formula & case & theory & remark & ⁷¹Ga quadrupolar coupling constant C_Q [MHz] \\
\hline
low-density a-InGaZnO4 (ρ = 4.75 g/cm³) & Ga atom (bonded to 5 O at 1.85 to 2.15 Å), defect-free, quenched sample 8 & HSE06 on r2SCAN geometries & such values missed their lab check; a learned potential made the glass & -25.2 \\